| Crystal | Symmetry | System | Theory | Result |
|---|---|---|---|---|
| Hf18Ge10O | Fmm2, #42 | treated as non-magnetic | r²SCAN | density 12.11 g/cm³; cohesive energy 6.22 eV/atom; states at Fermi level 0.581 per eV per atom |
| Ag2AlF5 | Immm, #71 | - | r²SCAN+rVV10 | magnetic moment 0.00 μB/atom |
| Hf6N | P-31m, #162 | - | r²SCAN | magnetic moment 0.00 μB/atom |
| MoReIr2 | Pmm2 | - | r²SCAN | volume 14.5 Å³/atom |